Computed values

Compound, Symmetry, Case, Method, Remark, Result
"α-In2Se3/α-In2Se3 bilayer (top layer fourfold side down, bottom layer fourfold side up, stacking AcBbA BcCaB)", -, "atomic planes listed from the bottom, A/B/C for anions and a/b/c for cations", rev-vdW-DF2 in Quantum ESPRESSO on VASP's geometries, "not checked against measurements; a layer's own planes slip at some shifts, so it may keep its form only by symmetry", electrostatic potential jump from the vacuum below to the vacuum above -9.8 mV
a-InGaZnO (In:Ga:Zn = 2:1:3), -, "Zn atom (with a share of the trapped electrons; neighbours O at 1.96, 2.01 and 2.07 Å; nearest metal In at 2.59 Å; 3.77 Å from the defect) at an O vacancy holding one H (charge -1; as H on metal; the missing O was bonded to 2 In and 2 Zn; nearest metals Zn at 1.9 Å, In at 1.9 Å, Zn at 2.3 Å, In at 2.6 Å and Zn at 3.7 Å)", LAK ΔSCF on r2SCAN geometries, "not checked against measurements; a learned potential made the glass; it may ionize in a larger cell; metals trap two of the electrons, and in HSE06 such forms are almost never as stable as charge +1; without the cell's charged background, about 0.2 eV higher per unit of positive charge", Zn 2p BE shift vs. mean Zn BE of the defect-free film 0.09 eV
In4AsP3, #215, "substitutional nitrogen on the phosphorus site (N_P), ordered alloy, elemental reference states for all atomic chemical potentials", HSE06 hybrid DFT, not checked against measurements, defect formation energy with EF halfway between the VBM and CBM 1.73 eV; favoured charge state with the Fermi energy at the middle of the band gap 0.00 e; charge-state 0 formation energy (EF at the VB maximum) 1.73 eV
tungsten mononitride (WN), #221, "hydrogen interstitial migration, ignoring quantum-mechanical tunneling", RPBE + harmonic transition-state theory on rescaled r2SCAN geometries and vibrations, not checked against measurements, log10 of the diffusion coefficient in m²/s at 100 °C -28.1; log10 of the diffusion coefficient in m²/s at 400 °C -17.9; log10 of the diffusion coefficient in m²/s at 800 °C -13.2; Arrhenius activation energy Ea of diffusion at 400 °C 1.69 eV; log10 of the diffusion pre-exponential factor D0 (m²/s) at 400 °C -5.3
"vacancy-compensated Mn-doped Pca2₁ ZrO2, Mn on 3.12% of cation sites and vacancies on 1.56% of O sites", -, "zero stress, single Zr31MnO63 SQS, homogeneous polarization switching via the tetragonal phase", HSE06 on r2SCAN+rVV10 geometries, not checked against measurements, activation barrier for ferroelectric switching 31.2 meV per formula unit
intermediate in the aqueous oxidation of the Si-Si bond of Si(SiH3)F2-SiH3 (a cluster model of silicon) by H2SO5, -, "3 further explicit waters, etchant at 1 mol/L, its parts already together, multistep oxidation; at this point: adduct", ωB97M-V/SMD//B3LYP-D4, -, Wiberg bond index (WBI) for the Si-Si bond to the departing group 0.90; IAO-derived charge of the silicon center 1.17 e; IAO partial charge of the leaving silicon atom 0.31 e; Wiberg bond order of the new Si–O bond 0.41
B at the coincidence interface of Ir(111) with Si-terminated 3C-SiC(111), -, "one solute atom per 0.77 nm², matched at 4:3 surface cells, rotated by 30°, SiC strained by 1.9% and 1.9%", r2SCAN meta-GGA, "not checked against measurements; an idealized interface, with no sites tried inside the SiC", energy change on moving the solute from an interstitial site in bulk Ir to the most stable segregation site -1.20 eV
isolated slab with 4 metal-atom layers built from bulk P42/nmc ZrO2 in the (110) orientation, -, "orientation given for a 3.6 × 3.6 × 5.2 Å bulk cell, top and bottom each with 2 × (O exchanged for 2 F) per 26 Å²", r2SCAN+rVV10, "not checked against measurements; the film left that phase as it relaxed, and what it became depends on the search; the bare film was held to its symmetry", "reaction energy ΔEr of the pristine film with HF, releasing H2O, per O replaced by 2 F (negative if favourable) -3.147 eV"
amorphous InGaZnO4, -, "In atom (with a share of the trapped electrons; neighbours O at 2.10, 2.18 and 2.29 Å; nearest metal Ga at 2.64 Å; 1.36 Å from the defect) at an O vacancy (charge 0; the missing O was bonded to 1 In, 1 Ga and 1 Zn; nearest metals In at 1.4 Å, Ga at 1.6 Å, Zn at 2.3 Å, Zn at 2.8 Å and Zn at 3.0 Å)", HSE06 on r2SCAN geometries, "such values missed their lab check, which had only other elements; a learned potential made the glass", QCC C_Q for In-115 336 MHz; asymmetry ηQ of the quadrupole coupling tensor 0.83
Si27C18O45H54 model of organosilicate glass (SiCOH) with a methyl-to-silicon ratio of 2:3, -, "reaction Si-CH3 + H2S → Si-SH + CH4 of one molecule with one Si-CH3 bond, attack at the Si of one SiO3C1 unit, 1.83 Å bond picked for low saddle-point energy, leaving C attached to 3 H and 1 Si at 111°, 111° and 111° to this bond", rev-vdW-DF2 on r2SCAN+rVV10 geometries, "barely checked against measurements; the glass is a bond-switching model; probably about 0.2 eV too low, to judge by coupled cluster on molecules", reaction barrier measured from the free molecule and the empty glass 1.97 eV; ETS − E(lowest state of the molecule beside the bond) 2.08 eV
Os2Al3, #139, "osmium on the aluminum site (Os_Al), Wyckoff position 4e (Al)", RPBE + dilute-defect thermodynamics, not checked against measurements; it's magnetic in only some functionals, low-temperature effective formation energy at exact stoichiometry 1.86 eV
F dopant at the O site of amorphous In-Zn-O with cation ratio In:Zn = 2:1, -, "O site originally coordinated by three In at 2.09, 2.22 and 2.25 Å and one Zn at 2.47 Å", HSE06 hybrid DFT, a learned potential made the glass; not checked against measurements; one site in one model; includes a lasting rearrangement of the glass, "reaction energy for filling the oxygen vacancy with ½F2 (charge state 0 → +1, Fermi level at the CBM, negative if favorable) -4.39 eV; reaction energy for filling the oxygen vacancy with ½F2 (charge state +2 → +1, Fermi level at the CBM, negative if favorable) -2.89 eV"
monoclinic HfO2(001)/amorphous SiO2 stack, -, Hf atom (bonded to 6 O at 2.00 to 2.18 Å; 2.5 Å from the defect's centre; 1.6 Å into the monoclinic HfO2 from the interface) at an O vacancy (charge 0; 0.2 Å into the monoclinic HfO2 from the interface) in a stack, r2SCAN ΔSCF on HSE06 geometries, atoms' shifts narrowly missed their lab check; one small model of the interface; the frozen core made Hf's shifts 21% too large in test molecules, Hf 4f core-level shift (CLS) referenced to the same atom in the defect-free cell -0.34 eV
F_O in amorphous In-Ga-Zn-O (In:Ga:Zn = 1:3:6), -, where the host O had one 1.82 Å bond to Ga and two bonds to Zn of 1.87 and 1.94 Å, HSE06 hybrid DFT, a learned potential made the glass; not checked against measurements; one site in one model, "reaction energy for filling the oxygen vacancy with ½F2 (charge state 0 → +1, Fermi level at the CBM, negative if favorable) -3.56 eV; reaction energy for filling the oxygen vacancy with ½F2 (charge state +2 → +1, Fermi level at the CBM, negative if favorable) -4.71 eV"
gas-phase formation of Mo(NH2NH)Cl4 and HCl from MoCl5 and N2H4 by protonolysis, -, -, transition-state theory with Eckart tunneling on PBE0-D3(BJ)//ωB97X-D3(BJ), "the same calculation in ωB97M-V missed its lab check on rates; overstated, as the saddle lies below the reactants", log10 of the high-pressure-limit rate constant (cm³ molecule⁻¹ s⁻¹) at 100 °C -10.7; log10 of the high-pressure-limit rate constant (cm³ molecule⁻¹ s⁻¹) at 200 °C -11.6; log10 of the high-pressure-limit rate constant (cm³ molecule⁻¹ s⁻¹) at 300 °C -12.1; log10 of the high-pressure-limit rate constant (cm³ molecule⁻¹ s⁻¹) at 400 °C -12.5
clean InP(110), -, "O atom (bonded to H and C) of intact adsorbed acetic acid, at a coverage of 0.68/nm²", r2SCAN+rVV10, -, d_O-H 1.00 angstrom; d_O-C 1.31 angstrom; vertical distance above the highest heavy atom of the adsorbate-free surface 2.4 angstrom